When Ga2Al2BP5 (R3m) is calculated with DFT-r2SCAN, the computed band-gap energy is 1.1 eV. When NiAu2F8 (nickel gold fluoride) (C2/m) is calculated with DFT-HSE06, the computed band-gap energy is 3.5 eV.